{"formula": "CsVBr3", "sg": "P63/mmc", "case": "on the lattice of CsCdBr3", "xc": "DFT-PBEsol", "maximum atom-resolved spin moment [Bohr magnetons]": 2.607, "experiment": "unstrained CsVBr3 (CsNiCl3 type, P63/mmc): ordered moment = 1.8 μB (for V, extrapolated to 0 K, neutron diffraction)"}